Simulation summary

Formula & Symmetry & System & Functional & Result \\
\hline
Li1 Sb1 Se2 & #70 & - & HSEsol & calculated band gap 0.00 eV \\
Hf1 Nb1 Se4 & #166 & at 6 GPa & PET-MAD-S 1.6 (machine-learned potential) & atomic volume 19.8 Å³/atom \\
2H-AlN & - & +3% uniaxial strain along [11-20] & PBE & CBM effective mass 0.30 m_0 \\
Mn3IrN & P-4m2 & - & HSE06 & largest on-site spin moment 3.748 Bohr magnetons \\
CoNiF4 & Cmmm & - & PBE & enthalpy of formation -1.71 eV atom⁻¹ \\
O8 Si3 Zr1 & #65 & - & r2SCAN+rVV10 & K0 279 GPa \\
Hg1 I1 P1 Zn1 & #25 & -2% biaxial strain in the (001) plane & PET-OMAD-S (machine-learned potential) & ΔE vs. the undeformed cell 5.487 meV per atom; mean in-plane stress (negative in compression) -1.609 GPa \\
B2 Co1 Fe1 & #31 & -1.5% biaxial strain in the (010) plane & PBEsol & electronic density of states near the Fermi level (within about 0.2 eV) 0.597 states/eV per atom; near-EF spin polarization -64.46 %; largest on-site spin moment 1.144 Bohr magnetons; ΔE vs. the undeformed cell 4.800 meV per atom; mean in-plane stress (negative in compression) -6.879 GPa \\